Task: estimate the HSE12 result for a (001)-oriented LuSn2 surface (Cmcm, #63) (slab thickness = 8.5 Å).
Answer: DOS within ~0.2 eV of EF 0.426 states/eV per atom

Q: What does MACE-MPA-0 (machine-learned potential) give for neutral antisite Si on the Ge sublattice (Si_Ge) in SrRhGe2Si (I4mm, #107) (25-atom supercell, referenced to the pure elements)?
A: The defect formation energy is -0.09 eV.

Task: estimate the HSE result for a (11-20)-oriented SrAu2AgZn2 surface (P-3m1, #164) (slab thickness = 6.7 Å).
Answer: E_vac − EF 3.62 eV

Q: What does optB88-vdW give for a thin (110)-oriented layer of NbRh2Al (thickness ≈ 8 Å, Cd substituted for the outermost Al)?
A: The E_vac − EF is 4.75 eV.

Q: What does r²SCAN give for KCrO2 (P6_3/mmc, #194) (remark: not the ground state)?
A: The maximum site-projected spin moment is 2.631 μB.

Task: estimate the r2SCAN+rVV10 result for a neutral Y monovacancy (V_Y) in YSc2In3N6 (P4/mmm, #123) (supercell of 48 atoms) (remark: doubtful: the moment doesn't fit the electron count, so bands are partly filled on this k-mesh).
Answer: total spin moment per cell 1.647 μB and maximum site-projected spin moment 0.151 μB

Task: estimate the DFT-LDA result for neutral antisite Cr on the Zn sublattice (Cr_Zn) (3-fold site) in CrZnSF5 (P1, #1) (supercell of 32 atoms).
Answer: total spin moment per cell 14 μB and maximum site-projected spin moment 3.093 μB

Q: What does GGA-PBEsol give for FrK2H3 (P-3m1, #164)?
A: The elastic constant C13 is 7.32 GPa, the elastic constant C33 is 23.73 GPa, the elastic constant C44 is 11.16 GPa, the Hill-averaged Poisson ratio is 0.203, the longitudinal sound speed in the polycrystalline material is 2.761 km s⁻¹ and the polycrystalline shear wave velocity is 1.685 km s⁻¹.

Q: What does GGA-PBEsol give for Nb2WCrC2 (P4mm, #99)?
A: The elastic constant C33 is 533.6 GPa, the elastic constant C44 is 138.8 GPa, the Hill-averaged Poisson ratio is 0.263, the longitudinal sound speed in the polycrystalline material is 7.076 km s⁻¹, the polycrystalline shear wave velocity is 4.011 km s⁻¹ and the θD from elastic constants is 579.0 K.

Task: estimate the GGA-PBEsol result for Mg substituting for Si in Cr3Si (Pm-3n) (1 in 8).
Answer: substitution energy 3.71 eV

Task: estimate the AM05 result for a (100)-oriented Ca2CdSb2 surface (Pnma, #62) (slab thickness = 10.7 Å).
Answer: electron affinity (EA) 2.01 eV

Q: What does GGA-PBEsol give for Hg2Mg3STe3Se (Pm)?
A: The ΔE_mix vs. R3m Hg2Mg3SSe4 and R3m Hg2Mg3STe4 is -4.889 meV per atom.